When a (0001) film of Hf2Se (about 12 Å thick, with Sn for the outermost Hf) is calculated with r2SCAN+SOC (remark: doubtful), the WF is 3.3 eV.
When the Ti₂RuRh (110) surface [Fm3̄m] (d_slab = 8.6 Å) is calculated with r²SCAN, the WF is 4.5 eV.
When the BaPd₂Ga (112̄0) surface [R3̄m] (d_slab = 4.4 Å) is calculated with HSEsol+SOC, the WF is 3.6 eV.
We ran GGA-PBEsol on the Pd₃AuCu (001) surface [C2/c] (d_slab = 4.5 Å) and found that its WF is 5.4 eV.
When the MnAu₅Cu₆ (001) surface [Immm] (d_slab = 5.9 Å) is calculated with HSE (remark: doubtful), the WF is 4.8 eV.
When the V₄Pt₅Au (101) surface [P4/mmm] (d_slab = 10.7 Å) is calculated with GGA-PBEsol, the WF is 4.6 eV.
We ran HISS on the MgLa₂Y (110) surface [P4mm] (d_slab = 10.4 Å) and found that its WF is 3.0 eV.
When the PdNi₂Sn₄ (110) surface [C2/m] (d_slab = 7.8 Å) is calculated with r²SCAN, the WF is 4.6 eV.
When the (11-20) surface of ScAgGe [P-6m2] (10.8 Å film) is calculated with HISS, the WF is 4.3 eV.
When the Rh₆Zn₅B (010) surface [Immm] (d_slab = 8.9 Å) is calculated with HISS, the WF is 4.1 eV.
We ran r2SCAN+SOC on the (100) surface of LaRhPdSi2 [I-4m2] (4.1 Å film) and found that its WF is 3.9 eV.
We ran HSE03 on a (010) film of Sc3Sb2Te (about 12 Å thick ({110} on the underlying cubic axes), with Bi for the outermost Sb) and found that its WF is 3.9 eV.
When the (110) surface of Sc4Zr5 [I4/mmm] (13.5 Å film) is calculated with HISS, the WF is 2.9 eV.
We ran GGA-PBEsol on the Cu₄Al (100) surface [P2₁/m] (d_slab = 8.4 Å) and found that its WF is 4.3 eV.
We ran vdW-DF-C09 on the TiV₃ (001) surface [Cmcm] (d_slab = 4.2 Å) and found that its WF is 3.2 eV.
We ran r²SCAN on the (11-20) surface of Y2SnN [R-3m] (3.5 Å film) and found that its WF is 2.6 eV.
When the NiCuIn₄ (101) surface [P4/mmm] (d_slab = 10.7 Å) is calculated with r²SCAN, the WF is 4.1 eV.
We ran rev-vdW-DF2 on the LaAg₂Zn (112̄0) surface [R3̄m] (d_slab = 4.6 Å) and found that its WF is 3.9 eV.
When the NbNiSi (001) surface [Pnma] (d_slab = 10.5 Å) is calculated with vdW-DF-cx, the WF is 3.9 eV.
We ran GGA-PBEsol on the (110) surface of La3Zn2Al [P4/mmm] (5.2 Å film) and found that its WF is 2.9 eV.
We ran r²SCAN on the V₃Ru₂Fe₂ (0001) surface [R3̄m] (d_slab = 5.9 Å) (remark: doubtful) and found that its WF is 4.0 eV.
When the CaIrGaAl (112̄0) surface [R3m] (d_slab = 12.8 Å) is calculated with r²SCAN, the WF is 4.1 eV.
When the Cu₆Zn₅Al (010) surface [Cmmm] (d_slab = 6.3 Å) is calculated with GGA-PBEsol, the WF is 4.8 eV.
When the SrAl (101̄0) surface [P6₃/mmc] (d_slab = 11.6 Å) is calculated with GGA-PBEsol, the WF is 2.8 eV.
We ran BLYP on the La₃IrSn₃Ge₂ (101̄0) surface [P6̄2m] (d_slab = 19.8 Å) (remark: doubtful: the cells may differ in a second way, such as a distortion that only some of them made, so their differences needn't come from the stated change) and found that its WF is 2.0 eV.
We ran GGA-PBEsol on the CoCu₅Al (100) surface [I4mm] (d_slab = 5.2 Å) (remark: doubtful: the cells may differ in a second way, such as a distortion that only some of them made, so their differences needn't come from the stated change) and found that its WF is 4.7 eV.
When the Mn₂Fe₃ (100) surface [C2/m] (d_slab = 11.5 Å) is calculated with GGA-PBEsol, the WF is 4.2 eV.
When a thin (010)-oriented layer of MgIn₃Sn₂ (~14 Å thick, indexed on the ordered crystal's axes, outermost Sn replaced by Ge) is calculated with r²SCAN, the WF is 4.1 eV.
We ran WC on the MnZn₂N₃ (100) surface [Cmc2₁] (d_slab = 9.4 Å) (remark: not the ground state) and found that its WF is 4.0 eV.
We ran rev-vdW-DF2 on the Ti₂ZnSn (100) surface [I4/mmm] (d_slab = 4.0 Å) and found that its WF is 4.2 eV.
When the BaPdAs (112̄0) surface [P6̄m2] (d_slab = 6.5 Å) is calculated with HSE, the WF is 2.9 eV.
We ran GGA-PBEsol on the (110) surface of NiCuTe [F-43m] (4.1 Å film) and found that its WF is 4.8 eV.